Calculated properties

1. NaTl3 [Pm-3m]: DFT-r2SCAN formation energy from the elements -0.1 eV atom⁻¹